Simulation summary

According to r2SCAN+rVV10, MgC in Pma2 has a V/N of 16.2 Å³/atom.
At the r2SCAN level, Ti3Fe2N2 in I4/mmm shows a V/N of 10.9 Å³/atom.
At the r2SCAN+rVV10 level, LaSc2NbS6 in P21/c shows a V/N of 21.3 Å³/atom.
According to r2SCAN, HfZr8Os3B12 in Pmmm has a V/N of 12.1 Å³/atom.